First-principles data

Within DFT-PBEsol, MgFeF₄ in #15 (remark: doubtful: the gap is so narrow that the bands may be crossed or inverted) is found to have a calculated energy band gap of 0.14 eV.

Within DFT-HSE06, a (100) slab of Mg₆AgAl in #139 (slab thickness = 4.5 Å) is found to have a calculated energy band gap of 0.00 eV.

A (11-20) slab of Be₂Hf in #191 (slab thickness = 5.7 Å) was studied in DFT-PBEsol, where its calculated energy band gap equals 0.00 eV.

MgCd3O4 in Cmmm was studied in DFT-HSE06, where its calculated energy band gap equals 1.33 eV.

The (100) surface of Nb5V in C2/m (4.8 Å film) was studied in DFT-PBEsol, where its calculated energy band gap equals 0.00 eV.

YNiIn in #189 was studied in WC, where its calculated energy band gap equals 0.00 eV.

Within DFT-PBEsol, Cd2MgZnTe4 in Amm2 is found to have a calculated energy band gap of 0.96 eV.

Within SG4, Pt₄ZnAu₃ in #42 is found to have a calculated energy band gap of 0.00 eV.